Simulation summary

formula	symmetry	system	theory	remark	ionisation energy [eV]	experiment
Pt₃S₄Se₄Sn	Cm	two-dimensional crystal, 2-layer stack	r2SCAN+D3(BJ)	doubtful	6.0	-
SnGe3	P2/m	(100) surface, 6.8 Å film, hydrogen-capped	DFT (PBEsol)	doubtful: a label or description may not fit the structure that was computed	4.5	-
Hg₃S₂Se(112̄0) surface	P3m1	8.4 Å slab	r2SCAN meta-GGA	doubtful: the cells may differ in a second way, such as a distortion that only some of them made, so their differences needn't come from the stated change	5.7	-
FeLiO₆Si₂ pyroxene(110) surface	C2/c	12.6 Å slab	HLE16	not the ground state	9.1	-
BiHO₆Se₂	Cmc2₁	two-dimensional crystal, 1 ML	rVV10	doubtful	6.5	-
ordered K₀.₅Na₀.₅C(010) surface	Pnma	13.6 Å slab	DFT-LDA	-	4.9	-
CdCu₂GeS₃Se(010) surface	Cm	11.7 Å slab	r2SCAN+rVV10	-	5.7	-
Zr2SSe3	Pmn21	sheet, 2 layers	HSEsol	doubtful	6.2	-
GeP	R3̄m	two-dimensional crystal, 1 ML	HISS	-	6.5	-
ordered In₀.₇₅Ga₀.₂₅Te₀.₅Se₀.₅	Pm	two-dimensional crystal, 1 ML	HSE12	doubtful	6.2	-
AgCl(100) surface	P4₂/mnm	14.1 Å slab	DFT (PBEsol)	-	6.0	AgCl (Fm-3m): ionisation energy = 6 eV (photoemission threshold)
CoH₃Sc(100) surface	Cmcm	3.4 Å slab	DFT (PBEsol)	-	3.0	-
Mg₂Si(001) surface	Pnma	4.0 Å slab	r2SCAN meta-GGA	-	3.0	-
CaI₆Sr₂	-	substitutional selenium impurity at the iodine site (next to 2 Ca and 1 Sr) in a sheet, site fraction 1/18	r2SCAN+rVV10	-	6.6	-
LuPo₂Tl(112̄0) surface	R3̄m	4.4 Å slab	r2SCAN meta-GGA	-	5.4	-
O₃PdSe	-	two-dimensional crystal	AM05	-	4.7	-
GeSe₃Sr(001) surface	C2/m	4.7 Å slab	DFT-LDA	-	5.4	-
Mg₃N₂(112̄0) surface	R3̄c	5.4 Å slab	PBEsol+D3(BJ)	-	3.0	-
CuHgIS(010) surface	Pna2₁	8.3 Å slab	r2SCAN+SOC	-	5.3	-
S₅SeSn₃	P31m	two-dimensional crystal, 1 ML	HISS	doubtful	7.5	-
CdH₃I₃S	P1	two-dimensional crystal, 2-layer stack	r2SCAN+rVV10	doubtful	5.6	-
Sc₂Te₃(100) surface	Fddd	4.1 Å slab	DFT (PBEsol)	-	4.9	-
CaO₆Sr₅(010) surface	C2/m	5.4 Å slab	DFT-LDA	-	3.1	-
AlAs₃In₄N₂(112̄0) surface	R3m	7.8 Å slab	HSE12	doubtful: this k-mesh is coarse for a metal	5.5	-